Simulation summary

Formula	Space group	Functional	Calculated lowest direct bandgap [eV]
Ag4I3Cl	Pm-3m	HSE06	3.16